DFT results

Q: What does DFT (PBEsol) give for Sr4PtPd (space group C2/m)?
A: The Sr-site bond length averaged over the 3 nearest neighbours is 2.975 Å.

Task: estimate the DFT (r2SCAN) result for Sr2CN2BrI (space group Cm).
Answer: Sr-site bond length averaged over the 3 nearest neighbours 2.637 Å